Computed values

Calculations on a two-dimensional (2D) nanosheet of BrCLa with PBE yield a mean nearest-neighbor separation of 2.296 Å, a thickness d from the bottommost to the topmost atom of 6.934 Å, an a-axis length of 4.089 Å, a cell parameter along the b axis of 7.497 Å and an average distance from the La site to its first coordination shell of 2.505 Å.